formula, space group, functional, volume [A^3/atom]
CuAl2SiP3Se, "Pmn21, No. 31", DFT (r2SCAN), 20
NiSbAs, Pmn21, DFT (r2SCAN), 19
Hg2AsCl, P2/m, r²SCAN+D4, 28
Sc2InN, "P63/mmc, No. 194", DFT (PBEsol), 17
Ga3O3(BO3), "P63/m, No. 176", DFT (r2SCAN), 10
Cu16Si11O24, "P-4, No. 81", DFT (r2SCAN), 14
BiTe2O5Cl, "P4/mmm, No. 123", r²SCAN+rVV10, 14
ZrBe2H2, "P6/mmm, No. 191", DFT (r2SCAN), 8